Task: estimate the r2SCAN result for a neutral nitrogen-site vacancy (V_{N}) (site 2 of 3) in K2BaCuN6O12 [#69] (44-site supercell).
Answer: mean outward shift of the defect site's first shell of neighbours -0.532 Å and largest shift of a host atom 1.207 Å

Task: estimate the r2SCAN result for a neutral Zr vacancy in ZrMnRh2 [P4/mmm] (32-atom cell) (remark: not the ground state).
Answer: mean outward shift of the defect site's first shell of neighbours -0.022 Å and largest shift of a host atom 0.096 Å

Task: estimate the r2SCAN result for a neutral Sr vacancy in SrAgCrSe3 [P21/m] (24-atom cell).
Answer: mean outward shift of the defect site's first shell of neighbours 0.007 Å and largest shift of a host atom 0.222 Å

Q: What does r2SCAN give for neutral magnesium on the silver site (Mg_{Ag}) (next to 6 Ag and 6 Ga) in MgAg5Ga6 [#12] (36-site supercell)?
A: The mean outward shift of the defect site's first shell of neighbours is 0.018 Å and the largest shift of a host atom is 0.063 Å.